According to DFT (PBEsol), Ga1 N2 Y1 (#115) (pressure: 5 GPa) has a frequency of the lowest Γ-point optical mode (negative values denote imaginary frequencies) of 161.7 cm-1.